Compound  Space group  Theory  net spin moment [μB/atom]
orthorhombic Mg7SiN6  Ibam  r2SCAN  0.00
SrSc2(SeO3)4  P-1  r²SCANh  0.00
TaCoP  Pnma  r2SCAN  0.25
rhombohedral selenium hexafluoride (SeF6)  R-3  r²SCAN+rVV10  0.00
orthorhombic Nb2CsS4  Pnnm  r²SCAN+rVV10  0.00
cubic InNi4Sc  F-43m  r2SCAN  0.00
orthorhombic AuSbS  Pnma  r²SCAN+rVV10  0.00
K2Ti(AsO4)2  P-3  HSE06  0.00